When a C dangling bond back-bonded to three Si atoms near the interface of SiO$_{2}$ on the polar faces of 4H-SiC (model 3) (0.8 Å into the 4H-SiC from interface 2, the C face, (000-1), of 4H-SiC against SiO2, total charge +1, reaction: C-H + H in a bond of the channel → bare C + H2) is calculated with DFT (r2SCAN) (remark: one path at one site in one model; the bonds that change differ from those named; the climb out of an intermediate well exceeds this barrier; more than one step, with one saddle converged; a lower spin state wasn't relaxed; the same calculation in HSE06 missed its lab check), the reverse energy barrier is 0.47 eV.

We ran RPBE//r2SCAN+rVV10 on the etch step (*N)(*O)2Si(NH2) + HF(g) + NH3(g) → (*N)(*O)2SiF + NH3(g) + NH3(g) (HF replacing NH2, with NH3 as the proton's relay) on a-Si$_{2}$N$_{2}$O (1.7 NH$_{2}$ nm⁻², 3.4 OH nm⁻², 3.4 NH nm⁻²) (1.18 nm² slab cell, reaction at the Si with starting bonds of 1.63 and 1.64 Å to O and 1.71 and 1.72 Å to N, of which the 1.71 Å one is cleaved) (remark: r2SCAN+rVV10 missed its lab check on barriers; a higher saddle may lie on the way; its edge-sharing tetrahedra may be unusually reactive; one patch of a glass that a learned potential made; one site of one small amorphous model; the saddle covers only a later part of the step; the saddle covers only part of the step; the saddle may be that of another motion; the surface is metastable, as it has a lower form) and found that its energy barrier for the back reaction from the adsorbed product complex is 1.06 eV.